SOGGA predicts that Se_Te in 1T-hafnium ditelluride in P-3m1 (1 in every 18 substituted) (remark: doubtful: it includes the strain energy of another functional's geometry) has a substitution energy of -0.73 eV.